Computed values

[scalar-relativistic LDA] an isolated pair of neutral Ne atoms, lowest electronic state found, spin-unrestricted (remark: unlike r2SCAN's): number of unpaired electrons (nα − nβ) at r = 0.35 Å = 0.00, number of unpaired electrons (nα − nβ) at r = 0.4 Å = 0.00, number of unpaired electrons (nα − nβ) at r = 1 Å = 0.00
[scalar-relativistic r2SCAN] Zn–Bi pair (neutral atoms, isolated), spin treatment: unrestricted, state: lowest found: number of unpaired electrons (nα − nβ) at r = 1.5 Å = 1, number of unpaired electrons (nα − nβ) at r = 1.6 Å = 1, number of unpaired electrons (nα − nβ) at r = 1.8 Å = 1, number of unpaired electrons (nα − nβ) at r = 2 Å = 1, number of unpaired electrons (nα − nβ) at r = 2.2 Å = 1, number of unpaired electrons (nα − nβ) at r = 2.4 Å = 3
[scalar-relativistic r2SCAN] Si–Cl pair (neutral atoms, isolated), spin treatment: unrestricted, state: lowest found: number of unpaired electrons (nα − nβ) at r = 1.5 Å = 1, number of unpaired electrons (nα − nβ) at r = 1.6 Å = 1, number of unpaired electrons (nα − nβ) at r = 1.8 Å = 1
[scalar-relativistic ωB97M-V] an isolated pair of neutral N and Ca atoms, lowest electronic state found, spin-unrestricted (remark: unlike r2SCAN's): number of unpaired electrons (nα − nβ) at r = 0.15 Å = 1, number of unpaired electrons (nα − nβ) at r = 0.2 Å = 1, number of unpaired electrons (nα − nβ) at r = 0.25 Å = 1